Computed values

Compound, Space group, System, Theory, Remark, Result
MoP, P-6m2, "free-standing 1.12 nm thick (10-10) film, 8 atomic layers, unlike faces with the top one P-terminated, 300 K, current along [0001]", DFT (r2SCAN), not checked against measurements, ballistic conductance per width 8.06 G₀/nm; ballistic conductance per cross-sectional area 0.557 ×10¹⁵ S/m²; ratio to the bulk's ballistic conductance per area 0.758; ratio to the bulk's conductivity (at the same constant relaxation time) 0.417
Mo, Im-3m, "free-standing 2.9 nm thick (110) film, 13 atomic layers, 300 K, current along [1-1-1]", PBEsol + non-self-consistent spin-orbit coupling on rescaled r²SCAN geometries, not checked against measurements, ballistic conductance per width 48.7 G₀/nm; ballistic conductance per cross-sectional area 1.31 ×10¹⁵ S/m²; ratio to the bulk's ballistic conductance per area 1.03; ratio to the bulk's conductivity (at the same constant relaxation time) 0.892
Rh, Fm-3m, "freestanding (100) thin film (t = 1.14 nm), 6-atomic-layer slab, ordered F adsorption on the top side at a coverage of 6.9 × 10¹⁴ atoms/cm², conduction along [011] at 300 K", DFT (r2SCAN), not checked against measurements, ballistic conductance per width (Fermi level shifted by -0.2 eV) 20.4 G₀/nm; ballistic conductance per width (Fermi level shifted by -0.1 eV) 19.4 G₀/nm; ballistic conductance per width (Fermi level shifted by +0.1 eV) 17.6 G₀/nm; ballistic conductance per width (Fermi level shifted by +0.2 eV) 17.8 G₀/nm
Ir, Fm-3m, "free-standing 1.78 nm thick (111) film, 8 atomic layers, with 7.8 H atoms/nm² adsorbed in an ordered layer on the top face, 300 K, current along [10-1]", PBEsol + non-self-consistent spin-orbit coupling on rescaled r²SCAN geometries, not checked against measurements, ballistic conductance per width (Fermi level shifted by -0.2 eV) 31.2 G₀/nm; ballistic conductance per width (Fermi level shifted by -0.1 eV) 30.4 G₀/nm; ballistic conductance per width (Fermi level shifted by +0.1 eV) 29.5 G₀/nm; ballistic conductance per width (Fermi level shifted by +0.2 eV) 29.1 G₀/nm
Ru, P63/mmc, "freestanding (11-20) thin film (t = 1.35 nm), 10-layer slab at 300 K, current in the [1-100] direction", DFT (r2SCAN), "not checked against measurements; magnetic here, unlike the bulk, perhaps spuriously; functionals differ widely on its moments", ballistic conductance per width 13.1 G₀/nm; ballistic conductance per cross-sectional area 0.749 ×10¹⁵ S/m²; ratio to the bulk's ballistic conductance per area 0.533; ratio to the bulk's conductivity (at the same constant relaxation time) 0.238; share of the ballistic conductance in the majority spin channel 55 %
tungsten carbide (WC), P-6m2, "freestanding (0001) thin film (t = 4.12 nm), 29 atomic layers thick, W-terminated top and bottom, current in the [1-100] direction at 300 K", RPBE on rescaled r²SCAN geometries, not checked against measurements, ballistic conductance per width (Fermi level shifted by -0.2 eV) 21.0 G₀/nm; ballistic conductance per width (Fermi level shifted by -0.1 eV) 18.6 G₀/nm; ballistic conductance per width (Fermi level shifted by +0.1 eV) 14.2 G₀/nm; ballistic conductance per width (Fermi level shifted by +0.2 eV) 12.4 G₀/nm
Ag, Fm-3m, "free-standing 4.98 nm thick (111) film, 21 atomic layers, 300 K, current along [10-1]", PBEsol + non-self-consistent spin-orbit coupling on rescaled r²SCAN geometries, not checked against measurements, ballistic conductance per width 57.7 G₀/nm; ballistic conductance per cross-sectional area 0.910 ×10¹⁵ S/m²; ratio to the bulk's ballistic conductance per area 0.983; ratio to the bulk's conductivity (at the same constant relaxation time) 0.936
TiN, Fm-3m, "free-standing 0.64 nm thick (100) film, 3 atomic layers, with 5.6 O atoms/nm² adsorbed in an ordered layer on the top face, 300 K, current along [011]", RPBE on rescaled r²SCAN geometries, not checked against measurements; partly reconstructed from the ideal cut, ballistic conductance per width (Fermi level shifted by -0.2 eV) 5.70 G₀/nm; ballistic conductance per width (Fermi level shifted by -0.1 eV) 6.10 G₀/nm; ballistic conductance per width (Fermi level shifted by +0.1 eV) 6.35 G₀/nm; ballistic conductance per width (Fermi level shifted by +0.2 eV) 6.76 G₀/nm
Au, Fm-3m, "freestanding (110) thin film (t = 1.75 nm), 12-layer slab at 300 K, current in the [1-10] direction", RPBE on rescaled r²SCAN geometries, not checked against measurements, ballistic conductance per width 20.0 G₀/nm; ballistic conductance per cross-sectional area 0.868 ×10¹⁵ S/m²; ratio to the bulk's ballistic conductance per area 0.995; ratio to the bulk's conductivity (at the same constant relaxation time) 0.931
Al-Sc compound Al3Sc, Pm-3m, "freestanding (111) thin film (t = 1.89 nm), 8-atomic-layer slab, ordered N adsorption on the top side at a coverage of 3.5 × 10¹⁴ atoms/cm², conduction along [1-21] at 300 K", DFT (r2SCAN), not checked against measurements, ballistic conductance per width 8.32 G₀/nm; ballistic conductance per cross-sectional area 0.342 ×10¹⁵ S/m²; ratio to the bulk's ballistic conductance per area 0.607; ratio to the bulk's conductivity (at the same constant relaxation time) 0.316; ratio to the clean film's ballistic conductance (along the same crystal direction) 0.903
niobium arsenide (NbAs), I41md, "freestanding (001) thin film (t = 1.77 nm), asymmetric slab of 12 atomic layers, ordered O adlayer (8.3 atoms/nm²) on the Nb-terminated top surface, 300 K, transport along the lower-conductivity in-plane <100> direction", RPBE on rescaled r²SCAN geometries, not checked against measurements, ballistic conductance per width (Fermi level shifted by -0.2 eV) 7.03 G₀/nm; ballistic conductance per width (Fermi level shifted by -0.1 eV) 6.26 G₀/nm; ballistic conductance per width (Fermi level shifted by +0.1 eV) 4.74 G₀/nm; ballistic conductance per width (Fermi level shifted by +0.2 eV) 5.44 G₀/nm
RhAl, Pm-3m, "free-standing 0.45 nm thick (100) film, 3 atomic layers, both faces Al-terminated, 300 K, current along [011]", DFT (r2SCAN), "not checked against measurements; the relaxation wasn't fully converged; magnetic here, unlike the bulk, perhaps spuriously; functionals differ widely on its moments", ballistic conductance per width 5.29 G₀/nm; ballistic conductance per cross-sectional area 0.918 ×10¹⁵ S/m²; ratio to the bulk's ballistic conductance per area 2.23; ratio to the bulk's conductivity (at the same constant relaxation time) 1.91; share of the ballistic conductance in the majority spin channel 73 %